Ca2 Hf1 O4 in #138 | DFT (r2SCAN) | ΔH_f -3.5 eV per atom
In1 Ir2 O6 in #11 | hybrid DFT (HSE06) | calculated E_g^dir 0.63 eV